DFT results

Task: estimate the HSE06, on the structure from r²SCAN, of the electrons alone, at long wavelengths result for LuMoO4 (P2/c).
Answer: real part of the refractive index 2.194 and optical anisotropy Δn 0.078

Q: What does r²SCAN with independent particles and HSE06's gap, where absorption reaches 1 per μm give for chalcopyrite BeGeP2 (remark: by direct transitions alone, 1.27 eV above the indirect gap)?
A: The E(α = 1 μm⁻¹) is 2.87 eV.